amorphous SiO2 with 1.4 free OH groups per nm², one impact of a neutral 25 eV Kr atom, incident along the normal, aimed at a point 0.1 Å from the highest Si atom, on a line that passes 1.28 Å from O at the top and 1.96 Å from H 0.1 Å above the top, slab at 0 K / r2SCAN molecular dynamics (remark: not checked against measurements; the total energy wasn't well conserved; one trajectory, not a mean; a learned potential made the glass) / kinetic energy of the reflected Kr 0.51 eV / share of its energy that the reflected Kr keeps 2.1 %